MgCdSSe [P3m1], at 6 GPa; GW (G0W0@PBE); calculated minimum direct energy gap 3.209 eV
CoMo3 [Pm-3n]; r2SCAN+rVV10; mean atomic volume 14 Å3/atom